DFT results

rev-vdW-DF2//r2SCAN+rVV10 predicts that the reaction La* + Cl* + HNMe2(g) → La(NMe2)* + HCl(g) at a top La atom (originally bonded to 8 Cl) on LaCl3(10-10) (1.96 nm² cell) (remark: not checked against measurements) has a reaction energy of the ligand's uptake of 1.39 eV. ωB97M-V//r2SCAN+rVV10 predicts that the reaction Hf* + CO(g) → Hf(CO)* at a top Hf atom (originally bonded to 6 F; already out on the surface, 6.3 Å from its lattice site) on fluorinated m-HfO2(-111) with 18.3 F/nm² (surface: rebuilt, cell area: 1.31 nm²) (remark: not checked against measurements; a state may be metastable; the surface has many rebuilt forms, and lower ones may exist; the surface is metastable, as it has a lower form) has a reaction energy of the ligand's uptake of -0.57 eV.